First-principles data

crystal, case, method, remark, E(host + dissolved gas) − E(host) − E(free gas) [eV]
non-crystalline GeS₂, "one NH3 molecule, at one cell's lowest site, centred 2.55 Å from the nearest atom of the undisturbed glass, closest contact N to Ge 2.00 Å", PBE0-D3(BJ) on r2SCAN+rVV10 geometries, not checked against measurements; a learned potential made the glass, -2.04